* Co₂NiSi₆ (space group I4/mmm), -2% (001) biaxial strain: PET-OMat-S (machine-learned potential) volume 12.7 Å³ per atom
* CoNi₂B₃ (space group C2/m), at 6 GPa: rSCAN calculated band gap 0.00 eV
* cubic Laves phase LaNi₂: PBE (remark: without LO-TO splitting) highest zone-center phonon 209 cm⁻¹
* Ta₂Cr₃NbC₆ (space group Pmmm): PET-OMat-S (machine-learned potential) volume 10.3 Å³ per atom